Computed values

compound	functional	remark	result
the reaction RhO(CH2CHCH2)* → RhO* + CH2CHCH2* on Rh(211)	rev-vdW-DF2	-	r(Rh···C) of the scissile bond in the transition structure 3.38 angstrom; magnitude of the imaginary frequency at the transition state in the rigid-slab approximation 77 cm-1; net charge on the adsorbate at the saddle point (Bader partitioning) -0.69 e; ZPE correction to E_a,fwd 0.00 eV
surface reaction Rh(CH2CHCH2)3(ads) + H(ads) → Rh(CH2CHCH2)2(ads) + CH3CHCH2(ads) on Al/Rh-terminated RhAl(110)	rev-vdW-DF2	the saddle is only one stage's, and another may be higher; DFT didn't follow the whole path	r(Rh···C) of the scissile bond in the transition structure 2.17 angstrom; TS C···H distance (bond formation) 1.59 angstrom; magnitude of the imaginary frequency at the transition state in the rigid-slab approximation 595 cm-1; net charge on the adsorbate at the saddle point (Bader partitioning) 0.16 e; ZPE correction to E_a,fwd 0.00 eV